Simulation summary

We ran BEEF-vdW on CoNi2Pd (No. 123) and found that its density of states within about 0.2 eV of the Fermi level is 1.190 states/eV per atom, its mean Fermi velocity is 2.926 10⁵ m/s, its spin polarisation near the Fermi level is -70.04 %, its largest spin moment on one atom is 1.835 μB, its magnetocrystalline anisotropy (positive for an easy axis) is -0.041 meV/atom and its magnetocrystalline anisotropy per volume (positive for an easy axis) is -0.538 MJ/m³. When ScCo2C (No. 180) is calculated with SevenNet-0 (machine-learned potential), the formation energy is -0.36 eV/atom. We ran PET-OMat-S (machine-learned potential) on Sr2PtZn (No. 11) and found that its lowest optical phonon at the zone centre (negative if imaginary) is 40.90 cm⁻¹. We ran hybrid DFT (HSE06) on NbMn2Te6 (No. 12) (-0.8% biaxial strain in the (010) plane) and found that its density of states within about 0.2 eV of the Fermi level is 0.451 states/eV per atom, its spin polarisation near the Fermi level is 30.64 % and its largest spin moment on one atom is 3.927 μB. When CoIr2In3 (No. 164) is calculated with rVV10, the volume is 17.2 Å³/atom. When K2InSbI6 (No. 146) is calculated with hybrid DFT (HSE06), the volume is 47.1 Å³/atom. When AlAs (Pa-3) (on the lattice of GaAs) is calculated with GFN1-xTB (tight binding), the longitudinal speed of sound in a polycrystal is 4.254 km/s, the transverse speed of sound in a polycrystal is 2.705 km/s and the elastic Debye temperature is 315.6 K. As measured, unstrained AlAs (F-43m) has a longitudinal speed of sound of 5.7 km/s (approximate, derived from GaAs/AlAs superlattice line frequencies with elastic model, along growth axis, Raman folded acoustic phonons). As measured, unstrained AlAs (cubic, F-43m) has a Debye temperature of 417 K (300 K). When RbNbS3 (Amm2) is calculated with TASK, the hole mass (harmonic mean over directions) is 0.611 m_e. We ran MACE-MPA-0 (machine-learned potential) on CoRuP2 (P21/m) and found that its bulk modulus is 174 GPa. When NbSn (No. 139) is calculated with r2SCAN+rVV10, the density of states within about 0.2 eV of the Fermi level is 0.664 states/eV per atom and the mean Fermi velocity is 3.593 10⁵ m/s. We ran DFT (r2SCAN) on V3NbFe2 (No. 123) (remark: doubtful) and found that its density of states within about 0.2 eV of the Fermi level is 0.766 states/eV per atom, its spin polarisation near the Fermi level is 22.34 %, its shear modulus (Hill average) is 67.44 GPa, its Young's modulus (Hill average) is 171.7 GPa, its elastic constant C11 is 221.8 GPa and its elastic constant C12 is 97.13 GPa. When WP (No. 194) is calculated with RPA@r2SCAN, the energy relative to the Pnma structure is 743.6 meV/atom. We ran DFT (r2SCAN) on NbGe (No. 71) (-1.5% uniaxial strain along [100]) and found that its calculated band gap is 0.00 eV. We ran PBEsol+DMFT on K2H4FeS2O10 (No. 2) and found that its largest lasting moment of a d shell in the paramagnet is 3.871 μB and its largest instantaneous moment of a d shell is 3.887 μB. When FeCo4Si (No. 12) (on the lattice of FeCo4Ga) is calculated with DFT (PBEsol), the magnetic moment is 1.31 μB/atom. When LiMgSc8Cu2Zn4 (No. 10) is calculated with DFT (PBEsol), the density of states within about 0.4 eV of the Fermi level is 0.975 states/eV per atom. We ran DFT (PBEsol) on Zr4WC4 (No. 87) and found that its volume is 13.3 Å³/atom. When TiMnFePt (No. 47) (-2.4% uniaxial strain along [001]) is calculated with r2SCAN+SOC (remark: doubtful), the calculated band gap is 0.00 eV. When Hg3ZnS2Te2 (No. 156) (+2.4% biaxial strain in the (0001) plane) is calculated with DFT-LDA, the volume is 27.9 Å³/atom. When InAlO3 (No. 161) (-1.5% biaxial strain in the (0001) plane) is calculated with DFT (PBEsol), the electron effective mass is 0.30 m_e. We ran AM05 on Li3La3Pd2PtSi3 (Imm2) (remark: doubtful: the gap is so narrow that the bands may be inverted) and found that its electron effective mass is 0.32 m_e. When HgPbSe2 (No. 115) is calculated with DFT-LDA, the volume is 32.4 Å³/atom. We ran DFT (PBEsol) on CoPt2Cu2Al (No. 42) (at 3 GPa) and found that its magnetic moment is 0.19 μB/atom. We ran DFT (PBEsol) on YPt2Ge2 (No. 129) and found that its bulk modulus is 144 GPa.